| Crystal | Space group | Method | Result |
|---|---|---|---|
| LaY3Rh4 | R-3m | r2SCAN | ρλ along the worst axis 16.9 ×10⁻¹⁶ Ω m² |
| YMgRhAu | F-43m | r2SCAN | σ_abs/V for a small spherical nanoparticle in water at λ = 400–700 nm 31 μm²/μm³; σ_abs/V for a small spherical nanoparticle in water at λ = 700–1350 nm 4.2 μm²/μm³ |
| Y3Co2Pt | P4/mmm | r2SCAN | μ_Co 1.44 Bohr magnetons |
| Tl4SIF | P21/m | r²SCAN+rVV10 | calculated minimum direct band gap 1.69 eV; calculated Eg (with SOC) 1.24 eV |
| Ca2Zn3Ga5 | P-4m2 | r2SCAN | absorptive part of the interband relative permittivity at 3 eV 22; absorptive part of the interband relative permittivity at 5 eV 6.1 |
| WC-type zirconium monotelluride | - | r2SCAN | bulk elastic modulus 100 GPa |
| Cm4VO4Se4 | C2/m | r2SCAN | mean net Bader charge per curium atom 1.98 e; average net Bader charge per V atom 1.77 e; average net Bader charge per O atom -1.29 e; average net Bader charge per Se atom -1.13 e |
| ZrNi4In | F-43m | r2SCAN | principal EFG component Vzz at the Zr site 0.00 ×10²¹ V/m²; principal EFG component Vzz at the Ni site -4.59 ×10²¹ V/m²; Ni-site field-gradient asymmetry parameter 0.00; Ni quadrupolar coupling constant CQ (absolute value) 18.0 MHz; maximum nickel nuclear quadrupole resonance (NQR) frequency 8.98 MHz; principal EFG component Vzz at the In site 0.00 ×10²¹ V/m² |